Calculated properties

SnGa5Ba5 (No. 187), +1.2% equibiaxial strain in (0001) by PET-OMat-S (machine-learned potential) => total energy per atom referenced to zero strain 1.656 meV per atom, ⟨σ_∥⟩ (tension positive) 0.646 GPa
Pd3AuY2 (No. 99), +1% uniaxial strain parallel to [100] by HISS => total energy per atom referenced to zero strain 0.333 meV per atom, uniaxial stress (tension positive) 0.593 GPa
Zr2Hf2SSe7 (No. 156), +3% equibiaxial strain in (0001) by r2SCAN+rVV10 => total energy per atom referenced to zero strain 19.17 meV per atom, ⟨σ_∥⟩ (tension positive) 3.958 GPa
M'-type TaLuO4, +2% equibiaxial strain in (100), other strain components zero by PET-MAD-S 1.6 (machine-learned potential) => total energy per atom referenced to zero strain 8.576 meV per atom, ⟨σ_∥⟩ (tension positive) 5.372 GPa
Pb2SeS (No. 123), [001], [110] shear strain component = +1.5% by GGA-PBEsol => total energy per atom referenced to zero strain 0.272 meV per atom, shear stress τ 0.273 GPa
2H-NiSrO3, +3% [1-100] uniaxial strain, lateral dimensions fixed by r2SCAN+rVV10 => total energy per atom referenced to zero strain 6.135 meV per atom, uniaxial stress (tension positive) 5.381 GPa
4H-Ge, [11-20], [1-100] shear strain component = +3% by GFN1-xTB (tight binding) => total energy per atom referenced to zero strain 2.263 meV per atom, shear stress τ 0.982 GPa
Ga4Al2PSb5 (R3), -4.5% biaxial strain in the (10-10) plane, other dimensions held by r²SCAN => total energy per atom referenced to zero strain 55.44 meV per atom, ⟨σ_∥⟩ (tension positive) -7.753 GPa
NaLaZr2O6 (R3), -2.25% uniaxial strain along [1-100] by PET-MAD-S 1.6 (machine-learned potential) => total energy per atom referenced to zero strain 4.122 meV per atom, uniaxial stress (tension positive) -4.369 GPa
W3Si2 (No. 127), -1% equibiaxial strain in (001) by HISS+SOC => total energy per atom referenced to zero strain 3.281 meV per atom, ⟨σ_∥⟩ (tension positive) -3.831 GPa
Ga2Ag7 (No. 164), +2% uniaxial strain parallel to [0001] by r2SCAN-L (remark: doubtful) => total energy per atom referenced to zero strain 2.387 meV per atom
Zn2Rh3Ba (No. 191), -2.4% equibiaxial strain in (0001) by vdW-DF-C09 => total energy per atom referenced to zero strain 14.65 meV per atom, ⟨σ_∥⟩ (tension positive) -5.731 GPa
SnPb3Te4 (No. 12), +1% equibiaxial strain in (001) by CHGNet 0.3.0 (machine-learned potential) => total energy per atom referenced to zero strain 0.499 meV per atom, ⟨σ_∥⟩ (tension positive) 0.206 GPa
GaIn5Sb6 (No. 21), +3% equibiaxial strain in (010) by MACE-MPA-0 (machine-learned potential) => total energy per atom referenced to zero strain 8.898 meV per atom, ⟨σ_∥⟩ (tension positive) 1.336 GPa
AlB4N5 (No. 119), -1% equibiaxial strain in (100) by GFN1-xTB (tight binding) => total energy per atom referenced to zero strain 3.240 meV per atom, ⟨σ_∥⟩ (tension positive) -7.659 GPa
Pd4Zr2HfAs4 (No. 6), +2.25% uniaxial strain parallel to [001] by r²SCAN => total energy per atom referenced to zero strain 4.502 meV per atom, uniaxial stress (tension positive) 3.514 GPa
Al2CuS3I (No. 8), +3% uniaxial strain parallel to [100] by PET-MAD-S 1.6 (machine-learned potential) => total energy per atom referenced to zero strain 4.695 meV per atom, uniaxial stress (tension positive) 2.254 GPa
Zn2Au2LaCd (No. 164), +0.75% uniaxial strain parallel to [11-20] by SevenNet-0 (machine-learned potential) => total energy per atom referenced to zero strain 0.195 meV per atom, uniaxial stress (tension positive) 0.400 GPa
perfluoronaphthalene (C10F8), +1.6% uniaxial strain parallel to [010] by r2SCAN+D3(BJ) => total energy per atom referenced to zero strain 0.065 meV per atom, uniaxial stress (tension positive) 0.133 GPa
AlCo7 (No. 225), +2.25% equibiaxial strain in (001) by PET-OMat-S (machine-learned potential) => total energy per atom referenced to zero strain 5.184 meV per atom, ⟨σ_∥⟩ (tension positive) 2.950 GPa
InGa2PAs2 (No. 156), +3% equibiaxial strain in (0001) by GGA-PBEsol => total energy per atom referenced to zero strain 17.68 meV per atom, ⟨σ_∥⟩ (tension positive) 3.881 GPa
L12 Pt3Ti, -2% uniaxial strain parallel to [110] by MEAM (force field) => total energy per atom referenced to zero strain 4.824 meV per atom, uniaxial stress (tension positive) -5.221 GPa
CoLa2SiGe (No. 8), -2.4% [100] uniaxial strain, lateral dimensions fixed by PET-OMat-S (machine-learned potential) => total energy per atom referenced to zero strain 4.892 meV per atom, uniaxial stress (tension positive) -2.914 GPa
SbSeI (Pnma), +2.25% biaxial strain in the (001) plane, other dimensions held by LDA => total energy per atom referenced to zero strain 5.368 meV per atom, ⟨σ_∥⟩ (tension positive) 1.267 GPa